compound  symmetry  theory  remark  result
CaZnSbF  P4/nmm, No. 129  r2SCAN  -  electric field gradient Vzz at F -1.24 ×10²¹ V/m²; ηQ(F) 0.00
SrAu₄Sn  C2/m, No. 12  r2SCAN  -  average Bader charge of Sr 1.49 e; average Bader charge of Au -0.51 e; average Bader charge of Sn 0.54 e
C₂₀H₁₇NO₂  P1, No. 1  HSE06  -  calculated smallest direct gap 3.32 eV; calculated band-gap energy (incl. SOC) 3.28 eV
NaAgZn₂Cl₆  C2/c, No. 15  r²SCAN+rVV10  -  ΔHf -1.41 eV per atom
C24H28Nd2O26  P-1  r²SCAN+rVV10  -  hole mass 6° off the a-axis 7.6 mₑ; mh* (13° from b*) 13 mₑ
Ti2RhPd  P4/mmm  r2SCAN  -  ⟨V_Bader⟩(Ti) 10.3 Å³; ⟨V_Bader⟩(Rh) 19.7 Å³; ⟨V_Bader⟩(Pd) 20.2 Å³
Zn₂Ga₆Al₃  R3̄m, No. 166  r2SCAN  -  ΔHf 0.10 eV per atom
KCdGeP₂  P1̄, No. 2  r²SCAN+rVV10  -  hole eff. mass (15° from ab-plane normal) 0.47 mₑ; mh* (11° from b) 1.3 mₑ; effective mass of holes normal to the (100) plane 44 mₑ
ordered Cs₂Ga₂.₅Al₀.₅  C2, No. 5  r2SCAN  -  number of electrons in occupied 5p states per Cs atom 6.0; centre of gravity of the occupied Cs 5p states with respect to the top of the valence band -10.22 eV; number of electrons in occupied 4s states per Ga atom 1.3; centre of gravity of the occupied Ga 4s states with respect to the top of the valence band -5.14 eV; number of electrons in occupied 4p states per Ga atom 2.2; centre of gravity of the occupied Ga 4p states with respect to the top of the valence band -1.97 eV
C₈H₁₈Si₂  P2₁/c, No. 14  r²SCAN+rVV10  -  density-of-states mass of conduction electrons 2.7 mₑ; NC (300 K) 1.1e+20 per cm³; energy offset of the second conduction band from the first 0.00 eV; hole effective mass 9.9 mₑ; density-of-states mass md* for holes 7.9 mₑ; 300 K effective density of valence-band states NV 5.6e+20 per cm³
La₃Ni₇Ga₄  C2/m, No. 12  r2SCAN  -  number of electrons in occupied 4s states per Ga atom 1.2; mean energy of the filled gallium 4s states measured from the Fermi level -6.72 eV; number of electrons in occupied 4p states per Ga atom 2.3; mean energy of the filled gallium 4p states measured from the Fermi level -2.87 eV
Cs₂MoF₇  C2/c, No. 15  r²SCAN+U shifted to the HSE06 gap  -  calculated absorption threshold measured from the band-gap energy 2.70 eV; E_onset (direct absorption, α = 10/μm) 5.67 eV; absorption coefficient at 589 nm from direct transitions 0.00 per μm; limiting efficiency of a 0.5-micrometre-thick solar cell based on the direct absorption spectrum 0.7 %
La₆PSe₂S₃  C2/m, No. 12  r²SCAN+rVV10  -  B0 82 GPa
Al₅Ge  Cmmm, No. 65  r2SCAN  -  ⟨V_Bader⟩(Al) 14.9 Å³; ⟨V_Bader⟩(Ge) 22.7 Å³
MgZr₃Ti  C2/m, No. 12  r2SCAN  -  magnitude of CQ(Ti) 5.24 MHz; highest nuclear quadrupole resonance frequency of titanium 1.08 MHz
Ni₃Ir  Imm2, No. 44  r2SCAN  -  electronic DOS at the Fermi energy 1.31 per eV per atom
AgAl7  R-3m  r2SCAN  -  imaginary part of the interband dielectric function at 3 eV 9.0; imaginary part of the interband dielectric function at 5 eV 1.9
GdTa3O9  Pnma  r2SCAN  -  average Bader charge of Gd 2.25 e; average Bader charge of Ta 3.05 e; average Bader charge of O -1.27 e
Hf2Ir5GaB2  P4/mbm  r2SCAN  -  real permittivity ε′ at 633 nm 12; imaginary part of the dielectric constant at a wavelength of 633 nm 13
NiSb₂O₆ (nickel antimonate)  P321, No. 150  r²SCAN+U  -  300 K effective density of valence-band states NV 6.9e+20 per cm³; VB1–VB2 splitting in the spin channel of the VBM 0.00 eV; energy offset to the valence-band maximum of the other spin channel 0.08 eV
Hf₂Ni₂Cu  P4/mbm, No. 127  r2SCAN  -  ⟨V_Bader⟩(Hf) 13.7 Å³; ⟨V_Bader⟩(Ni) 16.1 Å³; ⟨V_Bader⟩(Cu) 16.7 Å³
K2MnCl6  Fm-3m  r²SCAN+U shifted to the HSE06 gap  -  RI (long-wavelength limit) 1.97; electronic dielectric constant 3.87; refractive index at a wavelength of 589 nm 2.20; E_onset (direct absorption, α = 1/μm) 2.44 eV; calculated absorption threshold measured from the band-gap energy 0.44 eV; E_onset (direct absorption, α = 10/μm) 2.69 eV
CaMgHgCl₆  P3̄1c, No. 163  r²SCAN+rVV10  -  number of electrons in occupied 5d states per Hg atom 10; centre of gravity of the occupied Hg 5d states with respect to the top of the valence band -4.96 eV; number of electrons in occupied 3p states per Cl atom 5.7; centre of gravity of the occupied Cl 3p states with respect to the top of the valence band -1.54 eV
LaRh₃In₂  P6/mmm, No. 191  r2SCAN  -  wavelength at the reflectance minimum 600 nm; reflectivity at the dip wavelength 53 %
Cu₆Zn₂Al  C2/m, No. 12  r2SCAN  metallic, and in good metals electrons carry most of the heat  Pugh's ductility index (B/G) 3.43; P-wave velocity VP 4.93 km/s; transverse wave speed cT 2.26 km/s; vm 2.55 km/s; Debye temperature 330 K; minimum lattice thermal conductivity κ_min 0.99 W m⁻¹ K⁻¹
Cu2(PO4)(OH)  P21/c  r²SCAN+U  -  largest local spin moment inside an integration sphere 0.75 μB; energy difference E_non-AM − EAM between the most stable non-altermagnetic and altermagnetic orders -0.9 meV per magnetic atom
CuScTe₂  P3m1, No. 156  HSE06  -  calculated smallest direct gap 1.47 eV; calculated band-gap energy (incl. SOC) 0.57 eV; calculated minimum direct band gap with spin-orbit coupling 1.20 eV
Ti₃W  Fm3̄m, No. 225  r2SCAN  -  450 nm reflectance 47 %; 550 nm reflectance 46 %; 633 nm reflectance 47 %; 650 nm reflectance 48 %
Ba₃CeMn₂O₉  P3̄m1, No. 164  r²SCAN+U shifted to the HSE06 gap  -  E_onset (direct absorption, α = 1/μm) 3.04 eV; calculated absorption threshold measured from the band-gap energy 0.06 eV; E_onset (direct absorption, α = 10/μm) 3.13 eV; absorption coefficient at 589 nm from direct transitions 0.00 per μm; limiting efficiency of a 0.5-micrometre-thick solar cell based on the direct absorption spectrum 4.3 %
TiAuZn₂  F4̄3m, No. 216  r2SCAN  -  ⟨V_Bader⟩(Ti) 10.5 Å³; ⟨V_Bader⟩(Au) 22.7 Å³; ⟨V_Bader⟩(Zn) 14.1 Å³
Pb₂Cl₃F  C2/m, No. 12  r²SCAN+rVV10  -  electric field gradient Vzz at F 0.42 ×10²¹ V/m²; ηQ(F) 0.79
PdSi₂P₃  Imm2, No. 44  r2SCAN  -  imaginary part of the interband dielectric function at 3 eV 21; imaginary part of the interband dielectric function at 5 eV 9.5